Computed values

ωB97X-D3(BJ) predicts that the reactant complex of the gas-phase reaction HfCp2Cl2 + HOSiH2OSiH2OH → Hf(OSiH2OSiH2OH)Cp2Cl + HCl (singlet; path: proton relay through the neighboring OH; second reactant: a molecular model of a pair of neighbouring silanols; surface modeled: silica) has a Mayer bond order of the H–Cl bond formed in the reaction of 0.07, a H-O internuclear distance for the bond formed in going from reactants to products of 4.08 angstrom and a Mayer bond order of the H–O bond formed in the reaction of 0.00.